Calculations on rocksalt-structured AlN with 25% of its cation sites taken by Zn and 25% by Ge (fully relaxed, single Al24Zn12Ge12N48 SQS) with r²SCAN+rVV10 yield an effective CN of Al of 5.9, a mean bond length of aluminum atoms of 2.042 Å, an effective CN of Ge of 5.8, a mean bond length of germanium atoms of 2.013 Å, an effective CN of Zn of 5.9 and a mean bond length of zinc atoms of 2.153 Å.